Ru(C6H6)(tmm) adsorbed on Ru(0001) precovered with 3.1 tmm per nm², 1.59 nm² cell, tmm: trimethylenemethane
functional: rev-vdW-DF2
longest Ru-C bond length within the adsorbate: 2.25 Å
longest C-C bond length within the adsorbate: 1.44 Å